## β-gallium oxide (space group C2/m, monoclinic), defect pair of Fe incorporated on the Ga sublattice and C incorporated on the O sublattice, charge +1, spin 2, on the Ga site with 6 O at a mean 2.00 Å and the O site with 3 Ga at a mean 1.87 Å, about Cs symmetry, nucleus: O with 3 Ga at 1.83 to 2.08 Å and 1 Fe at 2.10 Å, 2.1 Å from the atom with the most spin, mean of 2 alike
HSE06 results
remark: may be spin-contaminated
isotropic ¹⁷O hyperfine coupling a: -10.2 MHz
axial ¹⁷O hyperfine coupling b (A∥ = a + 2b): -2.30 MHz
quadrupole coupling eQVzz/h of ¹⁷O: -2.61 MHz
field-gradient asymmetry η: 0.22
net spin on the atom (in its Voronoi cell): 0.043 electrons
net s spin on the atom (in its PAW sphere): 0.005 electrons

## reaction 1/3 [CuCl]3(g) + 1/6 (CH3)3CNH2(g) → Cu(s) + 1/6 CH3CCH(g) + 1/6 HCN(g) + HCl(g)
optB88-vdW//rev-vdW-DF2 results
remark: this method missed its lab check, putting depositions too far uphill
electronic reaction energy: 0.70 eV
reaction free energy with each gas at 1 bar (200 °C): 0.06 eV
reaction free energy with each gas at 1 bar (300 °C): -0.05 eV
reaction free energy with each gas at 1 bar (400 °C): -0.16 eV

## amorphous ternary oxide containing indium and zinc in a mole ratio of 1 to 2, Zn atom (bonded to 4 O at 1.92 to 2.08 Å) (the higher in coupling of 2 such), quenched, defect-free, sample ID 3
r²SCAN results
remark: such values missed their lab check; a learned potential made the glass
quadrupole coupling C_Q of ⁶⁷Zn: 43.5 MHz
field-gradient asymmetry η: 0.33

## antipolar orthorhombic (Pbca) ZrO2 with N on 3.12% of the anion sites and H on 3.12% of the anion sites, Zr$_{32}$O$_{60}$N$_2$H$_2$ periodic cell, no epitaxial constraint, relaxed lattice
LDA results
remark: not checked against measurements
energy relative to the polar Pca21 phase: -10.9 meV per formula unit

## the reaction Cu(P(CH3)3)(Cp)* → Cu(Cp)* + P(CH3)3* on Al/Cu-terminated θ-CuAl2(101)
rev-vdW-DF2 results
remark: this method missed its lab check
energy of the transition state relative to the gas-phase reactant: -1.15 eV

## amorphous InGaZnO4 of low density (5.53 g/cm³), H atom (neighbours Zn at 1.55 Å (which has 2 O), Zn at 1.81 Å (4 O); nearest O at 2.56 and 2.56 Å) at an O vacancy holding two H (charge 0; as two H on metals; the missing O was bonded to 3 In and 1 Ga; nearest metals Ga at 1.9 Å, In at 2.3 Å, In at 2.4 Å, In at 2.8 Å and Zn at 3.3 Å)
HSE06 on r2SCAN geometries results
remark: such values missed their lab check, which had only other elements; a learned potential made the glass; includes a lasting rearrangement of the glass
quadrupole coupling C_Q of ²H: 0.078 MHz
field-gradient asymmetry η: 0.28

## excess Ni atom in non-crystalline AlN, averaged over the lowest-energy site in each cell
PBEsol on r2SCAN geometries results
remark: not checked against measurements; a learned potential made the glass; charge or spin leaves the guest in some cells
transition level above valence band (0/-1): 2.26 eV

## α-cristobalite SiO2(101) with 4.9 single silanols per nm², reaction O-Mn(iPr-amd)* + H2O → O-Mn(OH)* + HiPr-amd (co-reactant's ligand exchange; following O-H* + Mn(iPr-amd)2 → O-Mn(iPr-amd)* + HiPr-amd; the grafted Mn is bonded to one O and one OH of the surface; iPr-amd = N,N'-diisopropylacetamidinato), 1.63 nm² cell
transition-state theory on ωB97M-V//r2SCAN+rVV10 results
remark: r2SCAN+rVV10 missed its lab check on barriers; a higher saddle may lie on the way; a lower path may exist; the products lie above the transition state; the saddle may be that of another motion
log10 of the rate constant of crossing the barrier in s⁻¹ (from the adsorbed state, 400 °C): 10.6